Computed values

* amorphous InGaZnO4 of low density (5.24 g/cm³), O atom (bonded to 1 Ga and 2 Zn; 3.98 Å from the defect) at an O vacancy (charge 0; the missing O was bonded to 2 In and 2 Zn; nearest metals In at 2.1 Å, In at 2.1 Å, Zn at 2.5 Å, Zn at 2.6 Å and Ga at 3.7 Å): LAK on r2SCAN geometries (remark: such values missed their lab check; a learned potential made the glass; includes a lasting rearrangement of the glass) ¹⁷O quadrupole coupling constant (C_Q) 4.13 MHz